Calculated properties

At the r2SCAN+rVV10 level, Sr2InBi4 in I4/mmm shows a plasma frequency of 5.38 eV, a rms Fermi velocity of 10.5 ×10⁵ m/s, a resistivity times mean free path of 19.2 ×10⁻¹⁶ Ω m², a lowest plasma frequency of 2.66 eV, a highest plasma frequency of 6.31 eV and a resistivity times mean free path along best axis of 14.5 ×10⁻¹⁶ Ω m².
At the r2SCAN+U level, PdNiZnF6 in P-31c shows a shear modulus of 35.0 GPa, a Young's modulus of 94.2 GPa, a Poisson ratio of 0.35, a density of 5.26 g/cm³, a hydrostatic bulk modulus of 98.6 GPa and a universal anisotropy index of 0.98.
According to r2SCAN+rVV10, K3BiSe3 in P213 has a distance to the next valence band of 0.00 eV.
According to r²SCAN, Ti2NbZn in I4/mmm has a volume of 16 Å³/atom.
At the r²SCAN level, Nb2TaScC4 in P2/m shows a unscreened plasma energy of free electrons of 5.31 eV, a least unscreened plasma energy over polarisations of 5.12 eV, a lowest plasmon of 22.35 eV, a sunlight absorbed by an opaque piece of 47 %, a daylight through a 10 nm film of 42 % and a width of hyperbolic range of 0.00 eV.
At the r2SCAN+rVV10 level, Nd3S2Cl5 in P21/c shows a hole mass (at 2° from c) of 5.3 m_e, a hole mass (along b) of 7.0 m_e and a hole mass (at 2° from the normal to the bc plane) of 17 m_e.
At the r2SCAN+U level, MgMnUO6 in P42nm shows an electron mass (in the ab plane) of 5.3 m_e and an electron mass (along c) of 21 m_e.
At the r2SCAN+rVV10 level, TiBa2Se4 in P21/m shows a mean electron effective mass of 1.90 m_e.
According to r2SCAN+rVV10, PdSeI2 in P-1 has a formation energy of -0.2 eV/atom.
According to r²SCAN, Ba2SrNbO6 in C2/m has a volume of 16 Å³/atom.
At the HSE level, FeBi3O7 in P21 shows a computed least direct gap of 1.48 eV.
At the r²SCAN level, Pt3PdFe2 in Fddd shows a mean Bader basin volume (Fe) of 10.2 Å³, a mean Bader basin volume (Pd) of 14.2 Å³ and a mean Bader basin volume (Pt) of 17.3 Å³.
At the r2SCAN+U+rVV10 level, V2O3F3 in Cm shows a shear modulus of 38.6 GPa, a Young's modulus of 95.5 GPa, a Poisson ratio of 0.24, a density of 3.73 g/cm³, a hydrostatic bulk modulus of 37.6 GPa and a universal anisotropy index of 6.1.
According to r2SCAN+rVV10, C5H6N4O in P21 has a distance to the next valence band of 0.00 eV.
At the r²SCAN level, AlCuLa2 in Imm2 shows an absorption of a small sphere in water (400 to 700 nm) of 16 μm²/μm³ and an absorption of a small sphere in water (700 to 1350 nm) of 4.7 μm²/μm³.
At the r²SCAN level, AgPt2Pd in R-3m shows a unscreened plasma energy of free electrons of 6.42 eV, a least unscreened plasma energy over polarisations of 4.03 eV, a plasmonic quality −ε1/ε2 at 633 nm of 0.76, a sunlight absorbed by an opaque piece of 26 %, a daylight through a 10 nm film of 24 % and a width of hyperbolic range of 0.00 eV.
At the r2SCAN+U level, MnInTaO6 in P42nm shows a quadrupole coupling size (In) of 99.2 MHz, a highest NQR line (In) of 16.5 MHz, a field gradient Vzz (Ta) of 8.44 ×10²¹ V/m², a field gradient's asymmetry (Ta) of 0.60, a quadrupole coupling size (Ta) of 647 MHz and a highest NQR line (Ta) of 134 MHz.
According to r²SCAN, Zn2Ru2CaB in P4/mmm has a states at the Fermi level of 0.63 per eV per atom.
According to r²SCAN, hR24-tungsten triboride in R-3m has an electrons per atom (filled shells, W 5d) of 4.7, a band centre from the Fermi level (filled shells, W 5d) of -4.67 eV, an electrons per atom (filled shells, B 2p) of 2.5 and a band centre from the Fermi level (filled shells, B 2p) of -5.55 eV.
According to r²SCAN, Y2Au3ZnAl4 in P-4m2 has a field gradient Vzz (Y) of 4.20 ×10²¹ V/m², a field gradient's asymmetry (Y) of 0.05, a field gradient Vzz (Zn) of -3.69 ×10²¹ V/m², a field gradient's asymmetry (Zn) of 0.00, a quadrupole coupling size (Zn) of 10.9 MHz and a highest NQR line (Zn) of 3.27 MHz.
According to r²SCAN, KNpO11N3 in C2/c has a distance to the next valence band of its spin of 0.00 eV and a distance to the valence top of the other spin of 1.13 eV.
At the HSE level, Mn3Sb(PO4)4 in Cm shows a computed least direct gap of 0.60 eV and a computed band gap with spin-orbit coupling of 0.60 eV.
According to r²SCAN, Ta2Ti2C3 in C2/m has a permittivity at 633 nm (ε1) of 4.4 and a permittivity at 633 nm (ε2) of 21.
According to r2SCAN+rVV10, Tl2RbBr3 in Immm has a field gradient Vzz (Rb) of 0.85 ×10²¹ V/m², a field gradient's asymmetry (Rb) of 0.94, a quadrupole coupling size (Rb) of 2.73 MHz, a highest NQR line (Rb) of 1.55 MHz, a field gradient Vzz (Tl) of 0.56 ×10²¹ V/m² and a field gradient's asymmetry (Tl) of 0.97.
At the r²SCAN level, platinum silicide in I4/mcm shows a states at the Fermi level per eV per atom of its element (Pt 5d) of 0.084 and a states at the Fermi level per eV per atom of its element (Si 3p) of 0.17.
At the r²SCAN level, InZn2Sr4 in R-3m shows a field gradient Vzz (Zn) of -0.40 ×10²¹ V/m², a field gradient's asymmetry (Zn) of 0.00, a quadrupole coupling size (Zn) of 1.17 MHz, a highest NQR line (Zn) of 0.350 MHz, a field gradient Vzz (In) of -0.63 ×10²¹ V/m² and a field gradient's asymmetry (In) of 0.00.
At the r²SCAN level, La2AgC2 in C2/c shows a states at the Fermi level of 0.55 per eV per atom.
At the r2SCAN+rVV10 level, GaIn2Te4 in I-42m shows a states at Fermi level with spin-orbit coupling of 0.32 per eV per atom.
At the r²SCAN level, YCu2Zn2 in P4/nmm shows a colour CIELAB (L*) of 89, a colour CIELAB (a*) of -4, a colour CIELAB (b*) of 24 and a colour CIELAB (C*) of 24.
According to r²SCAN, NdIr2Ge2 in P4/nmm has a mean Bader basin volume (Nd) of 18.5 Å³, a mean Bader basin volume (Ir) of 22.0 Å³ and a mean Bader basin volume (Ge) of 14.4 Å³.
At the r²SCAN level, AlFeCuS4 in P4122 shows a mean Bader charge (Cu) of 0.61 e, a mean Bader charge (Fe) of 1.11 e, a mean Bader charge (Al) of 2.36 e and a mean Bader charge (S) of -1.02 e.
According to r²SCAN, RhNb5 in Cmmm has a mean Bader basin volume (Nb) of 16.6 Å³ and a mean Bader basin volume (Rh) of 20.1 Å³.